Calculated properties

We ran RPBE//r2SCAN+rVV10 on the etch step *OH + *OH → *O + H2O(g) (H2O forming from OH and a neighbouring OH; once the site has reacted with 2 HCl) on bare m-ZrO$_2$(-111) surface (1.33 nm^2 surface supercell) (remark: not checked against measurements; other bonds change too; the initial surface may have a lower form) and found that its E$_{rxn}$ to the separated products, best site found is 0.77 eV.
We ran PBEsol on HSE06 geometries on Ga-site B neighboring Ga-site In in wurtzite GaN (P6$_3$mc) (+1 charge state, S = 1/2, symmetry close to C1) and found that its total boron spin population is 0.00 electrons, its total gallium spin population is 0.00 electrons, its total indium spin population is 0.00 electrons and its total nitrogen spin population is 1.00 electrons.
When the aqueous oxidation of the Si-Si bond of SiH2(OH)-SiH3 (a cluster model of silicon) by peracetic acid with HF (3 further explicit waters, etchant at 1 mol/L, its parts already together, multistep oxidation) is calculated with B3LYP-D4/C-PCM (remark: this method missed its lab check), the increase in Gibbs energy at 25 °C across the pair of points setting the barrier in ωB97M-V is 72.0 kJ/mol.
When H diffusion along the coincidence interface of Ir(111) with two sheets of graphene (matched at 13:16 surface cells, rotated by 13.9°, graphene strained by -0.5% and -0.5%) is calculated with RPBE+D4 (remark: the same calculation in r2SCAN missed its lab check; an idealized interface), the activation energy for migration of interstitial H along [-101] is 0.09 eV and the activation energy for migration of interstitial H along [1-21] is 0.09 eV.
We ran HISS on the V_O + 2H defect close to the orthorhombic Hf$_{0.5}$Zr$_{0.5}$O$_2$(100)/amorphous SiO$_2$ interface (0.3 Å beyond interface 1, inside orthorhombic Hf$_{0.5}$Zr$_{0.5}$O$_2$) (remark: one site in one model; its depth differs with its charge; the same calculation in HSE06 missed its lab check) and found that its trap level E$_t$(+2/0) referenced to E$_V$ of orthorhombic Hf$_{0.5}$Zr$_{0.5}$O$_2$ is 4.50 eV.
When Er-substituted polar orthorhombic ZrO$_2$ with Er on 6.25% of cation sites and 1.56% of the O sites vacant to compensate it ((111) layer under equibiaxial strain of 0%, one Zr$_{30}$Er$_2$O$_{63}$ special quasi-random cell, domain-wall-free switching with interchange of spacer and polar sublayers) is calculated with DFT (PBEsol) (remark: the same calculation in r2SCAN+rVV10 missed its lab check; real films switch at far lower fields), the E$_c$,int from the path's maximum slope, forward direction is 7.8 MV/cm and the intrinsic E$_c$ from the steepest slope of the path (backward) is 5.9 MV/cm.
We ran DFT (r2SCAN) on a C interstitial in 3C-SiC (F-43m) (3C polytype, charge +1, D2 but nearly D2d symmetry, local vibrational mode: the only one, mainly a stretch of C-C) and found that its harmonic wavenumber is 1587 cm⁻¹, its harmonic frequency with ¹³C substituted for ¹²C at the defect C atom is 1557 cm⁻¹ and its harmonic wavenumber for ¹²C → ¹³C substitution at a site 1.31 Å from the C atom of the defect is 1557 cm⁻¹.
When the removal of one surface atom as TaF5(g) on cubic-phase TaN (100) surface, bare before adsorption, with 15.6 × 10¹⁴ F atoms/cm² adsorbed (0.77 nm^2 surface supercell) is calculated with r2SCAN+rVV10 (remark: not checked against measurements; a rebuilt layer, which a real surface needn't reach; an upper bound; r2SCAN+rVV10's magnetism here may be an artefact; the slab may be too thin; the starting surface has a lower form), the energy required for removal at the least strongly held site found, any ligands being taken from the surface is 6.91 eV.
When interphase-boundary diffusion of Si along the coincidence-matched Cu(111)/Ru(0001) interface (CSL-type match of 13:12 surface cells, in-plane rotation 16.1°, Ru strain -2.7% and -2.7%) is calculated with DFT (PBEsol) (remark: the same calculation in r2SCAN missed its lab check; an idealized interface), the migration barrier of the Si_Cu–V_Cu complex in the [-101] direction is 0.77 eV, the migration barrier of the Si_Cu–V_Cu complex in the [1-21] direction is 0.77 eV, the Si interstitial/interstitialcy migration energy, [-101] direction is 0.94 eV and the Si interstitial/interstitialcy migration energy, [1-21] direction is 0.94 eV.
When a Zn atom (bonded to 5 O; 3.82 Å from the defect) at an O vacancy (charge 0; the missing O was bonded to 3 In and 1 Zn; nearest metals Zn at 1.8 Å, In at 1.8 Å, In at 2.5 Å, In at 2.7 Å and Zn at 3.8 Å) in amorphous In-Zn oxide (In:Zn = 2:1) is calculated with LAK on r2SCAN geometries (remark: such values missed their lab check; a learned potential made the glass), the ⁶⁷Zn quadrupolar coupling constant C_Q is -18.8 MHz.
When BAs (F-43m) with Ge on 1.56% of the As sites (5.7×10²⁰ cm⁻³) (periodic array of neutral dopants, at the undoped r2SCAN lattice, no spin-orbit coupling) is calculated with HSE06 on r2SCAN geometries (remark: not checked against measurements), the distance of E$_F$ below the VB edge (undoped host, equal number of holes, jellium countercharge) is 0.253 eV.
We ran HSE06-D3(BJ)//r2SCAN+rVV10 on the etch step (*N)3Si(OH) + H2O(g) + H2O(g) → (*N)2Si(OH)2 + *NH + H2O(g) (H2O breaking the Si-N back bond, with a second H2O as the proton's relay) on Si$_3$N$_4$ (amorphous, surface NH$_2$: 4.3 nm⁻², surface NH: 4.3 nm⁻²) (cleavage of the 1.75 Å bond of the Si initially coordinated by O at 1.65 Å and N at 1.74, 1.75 and 1.77 Å, cell area 1.16 nm²) (remark: one patch of a glass that a learned potential made; one site of one small amorphous model; the surface is metastable, as it has a lower form) and found that its calculated pre-reaction bandgap of the thin slab with surface states is 4.46 eV, its HOMO level of the slab before the etch step (E$_{vac}$ = 0) is -5.33 eV, its lowest unoccupied level of the slab relative to the vacuum level before reaction is -0.87 eV and its calculated electronic gap of the thin slab model at the TS geometry, counting surface states is 4.43 eV.
When monolayer HfSSe on monolayer GaSe, Se-Hf-S from the bottom, in AbbA BaC stacking (bottom-up stacking notation, uppercase anions, strained into a commensurate 1×1 cell) is calculated with DFT-LDA (remark: not checked against measurements), the VBM relative to the vacuum level above is -5.837 eV and the E$_{CBM}$ − E$_{vac}$ (top side) is -5.228 eV.
When a Si atom (bonded to H and 3 N) of intact adsorbed SiH(NMe2)3 on Ge(100)-p(2×2) (clean, buckled dimers) (coverage = 0.78/nm2) is calculated with HSE06 ΔSCF on r2SCAN+rVV10 geometries (remark: not checked against measurements), the Si 2p3/2 core-level shift relative to Si bonded to H and 3 N in gas-phase SiH(NMe2)3 is 1.26 eV.
When a Ga atom (bonded to 4 O at 1.82 to 1.88 Å) (the lower in coupling of 2 such) in amorphous oxide of In and Ga in the atomic ratio 1:2 (undefected host, quenched structure no. 5) is calculated with HSE06 on r2SCAN geometries (remark: such values missed their lab check; a learned potential made the glass), the gallium-71 quadrupolar coupling C_Q is -14.2 MHz.
When randomly placed Zn atoms on Al sites in Al (Fm-3m) (c = 25.0/100 per lattice site) is calculated with DFT (PBEsol), the atomic RMSD from ideal lattice sites is 0.03 Å and the ε₁,max over all cells, relative to the perfect crystal at equal volume, ±2 points is 1.5 %.
We ran rev-vdW-DF2 on HCO on Ru(0001) + 1.9 chd/nm² precoverage (1.59 nm² cell, chd: 1,3-cyclohexadiene) (remark: an adsorbed state may be short-lived) and found that its Bader net charge Q$_{ads}$ is -0.52 e, its adsorption-induced work function shift Δφ is 0.00 eV and its ω$_{max}$ of the adsorbate (harmonic) is 2780 cm⁻¹.
We ran r2SCAN ΔSCF on r2SCAN+rVV10 geometries on an O atom (in C2H3O2; bonded to C; accepting an H bond from O) of reacted acetic acid (split into C2H3O2 (on Ta) and H (on O)) on a-Ta$_2$O$_5$ with OH coverage of 4.7 nm⁻² (coverage = 0.79/nm2) (remark: its lab check passed, but had no case like this; one small patch, and a learned potential made the glass; the surface is metastable, as it has a lower form; other products may be lower) and found that its binding energy E$_b$ of the oxygen 1s level with respect to the vacuum level of the surface without adsorbates (calibrated to one measured line) is 536.28 eV, its O 1s CLS relative to the substrate component is 1.05 eV, its initial-state component of the O 1s binding energy shift with respect to the substrate line is -0.33 eV and its final-state component of the O 1s CLS (referenced to the substrate line) is 1.38 eV.
When solid Mn(C2H12B2N)2 (C2H12B2N has SMILES [BH3-][N+]([BH3-])(C)C) (I-42d molecular crystal with 4 formula units in the primitive unit cell) is calculated with r2SCAN-D4//rev-vdW-DF2 (remark: the same calculation in rev-vdW-DF2 missed its lab check on differences between like compounds), the sublimation energy at 0 K without ZPE is 87.6 kJ/mol, the enthalpy of sublimation at 298 K is 83.6 kJ/mol and the D4 dispersion contribution to the static sublimation energy is 54.7 kJ/mol.
We ran DFT (r2SCAN) on an O vacancy near the interface of m-ZrO$_2$(001) on a-SiO$_2$ (2-coordinated site (all Si) in amorphous SiO$_2$, 6.2 Å away from interface 2) (remark: one site in one model; a metastable level in HSE06; includes a wider rearrangement of the stack; not converged with the cell's size; the same calculation in HSE06 missed its lab check) and found that its thermodynamic transition level ε(+2/+1) referenced to the valence band maximum of monoclinic ZrO$_2$ is 2.45 eV.
We ran rev-vdW-DF2 on H substituting for one Al atom in the outermost atomic layer of Al-terminated Al$_3$Ti(110) (H off-centre in the vacancy, vacancy formation energy included) (remark: this method missed its lab check on pure metals) and found that its E$_{subst}$(H_Al) relative to ½ H$_2$(g) and Al(s) is 0.85 eV and its E$_{seg}$ (vs. equivalent site 5.4 Å deep, negative when this site is preferred) is -1.25 eV.
When the band of the bend of OH bonded to two Hf (the lower in wavenumber of 2 such; 2 modes per cell) at the reacting site before the step O-H* + MoF6 → O-MoF5* + HF on hydroxylated monoclinic HfO2(-111), with 2.3 terminal OH and 2.3 bridging OH per nm² (1.3 nm² cell) is calculated with DFT (PBEsol) (remark: such values missed their lab check in r2SCAN+rVV10; other bonds also changed, which the equation doesn't show), the intensity-weighted mean harmonic frequency is 1014 cm⁻¹.
When Sn diffusing by the vacancy mechanism in vanadium nitride VN (P-6m2) (V-site substitutional–vacancy pair, vacancy also on the V site) is calculated with DFT (r2SCAN) (remark: this method missed its lab check; a structure wasn't relaxed in its final electronic state), the activation energy for diffusion with a frozen-in vacancy concentration is 1.89 eV.
We ran G0W0@ωB97X-D3(BJ)//ωB97X-D3(BJ) on gaseous HfPh(OMe)3 (name: trimethoxo(phenyl)hafnium) (remark: not checked against measurements) and found that its E$_B$ of occupied level 7 (numbered from the HOMO, degenerate levels grouped) is 12.0 eV, its E$_B$ of occupied level 8 (numbered from the HOMO, degenerate levels grouped) is 13.0 eV, its E$_B$ of occupied level 9 (numbered from the HOMO, degenerate levels grouped) is 14.0 eV, its E$_B$ of occupied level 10 (numbered from the HOMO, degenerate levels grouped) is 14.4 eV, its E$_B$ of occupied level 11 (numbered from the HOMO, degenerate levels grouped) is 14.9 eV and its E$_B$ of occupied level 12 (numbered from the HOMO, degenerate levels grouped) is 15.2 eV.
We ran ωB97X-D3(BJ) on gaseous MgCp(SiH3) (name: (cyclopentadienyl)(silyl)magnesium) and found that its magnesium–carbon distance (centre to ligand) is 2.315 Å, its Mg–Si distance is 2.538 Å and its Cp–Mg–Si bond angle is 180 deg.
We ran r2SCAN ΔSCF on r2SCAN+rVV10 geometries on an I atom (bonded to Ga; accepting an H bond from O; one of 3 alike) of intact adsorbed GaI3 on SiO$_2$(101) (α-cristobalite, single SiOH: 4.9 nm⁻²) (coverage = 0.61/nm2) (remark: its lab check passed, but had no case like this) and found that its binding energy E$_b$ of the iodine 3d5/2 level with respect to the vacuum level of the surface without adsorbates (calibrated to one measured line) is 625.59 eV.
We ran DFT (r2SCAN) on F at the Σ13 (431)[-111] symmetric tilt grain boundary in fcc Cu (1.02 solute atoms per nm²) (remark: this method missed its lab check) and found that its energy change on moving the solute from its most stable bulk Cu site to the most stable segregation site (negative if bound) is -1.35 eV.
When the gas-phase dissociation Hf(OMe)4(py)⁻ → Hf(OMe)3(py)⁻ (rearranged) + OCH3 (py: pyridine) is calculated with ωB97M-V//ωB97X-D3(BJ) (remark: not checked against measurements), the reaction energy for dissociation at 0 K is 3.95 eV.
When the removal of one surface atom as TiCl4(g) on tetragonal SrTiO$_3$(001) with a SrO top layer, originally bare, after O-to-Cl substitution of 5.0 O per nm² at 2 Cl per replaced O (1.21 nm^2 surface supercell) is calculated with rev-vdW-DF2//r2SCAN+rVV10 (remark: not checked against measurements; a rebuilt layer, which a real surface needn't reach; an upper bound), the energy required for removal at the least strongly held site found, any ligands being taken from the surface is 6.90 eV.
When the Al(C$_2$H$_5$)(CH$_3$O)$_2$ + CH$_3$OH → Al(CH$_3$O)$_3$ + C$_2$H$_6$ protolysis transition state in the gas phase (singlet PES) is calculated with ωB97X-D3(BJ), the Al-C distance (breaking bond) is 2.11 Å, the Mayer bond order of the breaking Al–C bond is 0.67, the H-O distance (breaking bond) is 1.19 Å, the Mayer bond order of the breaking H–O bond is 0.47, the d(Al–O) of the forming bond is 1.85 Å and the MBO(Al···O) for the bond being formed is 0.66.
When inward migration of N at the mixed Si/Ti-terminated (131) surface of C54-TiSi$_2$ (axis order a < b < c, 1.4 N·nm⁻², most stable surface site → most stable subsurface site within the first 2.15 Å) is calculated with RPBE on rescaled rev-vdW-DF2 geometries (remark: not checked against measurements), the zero-point-exclusive overall barrier height is 1.50 eV.
When an F atom (bonded to Ga of the surface) of reacted hexafluorobutadiene (split into F (on Ga) and C4F5 (on Ga and O)) on bare β-Ga2O3(010) (coverage 0.73 per nm²) is calculated with HSE06 ΔSCF on r2SCAN+rVV10 geometries (remark: not checked against measurements; the surface is metastable, as it has a lower form; other products may be lower), the ΔE$_B$(F 1s) relative to gas-phase C$_4$F$_6$, F bonded to C at 1.31 Å is -5.03 eV.